Calculated properties

TiVN2 (R-3m) by r²SCAN -> lowest optical vibration at Γ 159 cm⁻¹, highest vibration at Γ, without the longitudinal shift 605 cm⁻¹
NiPd (R-3m) by r²SCAN -> lowest optical vibration at Γ 129 cm⁻¹, highest vibration at Γ, without the longitudinal shift 235 cm⁻¹
rhombohedral Cu2OsTaO6 (No. 148) by r²SCAN+U -> lowest optical vibration at Γ 76 cm⁻¹, highest vibration at Γ, without the longitudinal shift 833 cm⁻¹
trigonal NbCr2C2 (No. 164) by r²SCAN -> lowest optical vibration at Γ 167 cm⁻¹, highest vibration at Γ, without the longitudinal shift 650 cm⁻¹
orthorhombic ordered GeSe0.5S0.5 (No. 26) by r²SCAN+rVV10 -> lowest optical vibration at Γ 39 cm⁻¹, highest vibration at Γ, with the longitudinal shift 323 cm⁻¹
rhombohedral Ta2MoFe6 (No. 166) by r²SCAN -> lowest optical vibration at Γ 75 cm⁻¹, highest vibration at Γ, without the longitudinal shift 408 cm⁻¹
orthorhombic Mn3Ga2Si4 (No. 63) by r²SCAN -> lowest optical vibration at Γ 119 cm⁻¹, highest vibration at Γ, without the longitudinal shift 451 cm⁻¹
hexagonal Ti2Mn3Si (No. 194) by r²SCAN -> lowest optical vibration at Γ 136 cm⁻¹, highest vibration at Γ, without the longitudinal shift 452 cm⁻¹
Fe3CoAl4 (I4/mmm) by r²SCAN -> lowest optical vibration at Γ 122 cm⁻¹, highest vibration at Γ, without the longitudinal shift 413 cm⁻¹
Hf3Ti2Co2Pd13 (P4/mmm) by r²SCAN -> lowest optical vibration at Γ 49 cm⁻¹, highest vibration at Γ, without the longitudinal shift 276 cm⁻¹
hexagonal Cr2CN (No. 194) by r²SCAN -> lowest optical vibration at Γ 161 cm⁻¹, highest vibration at Γ, without the longitudinal shift 679 cm⁻¹
monoclinic Sr2CoPd2Si (No. 12) by r²SCAN -> lowest optical vibration at Γ 33 cm⁻¹, highest vibration at Γ, without the longitudinal shift 259 cm⁻¹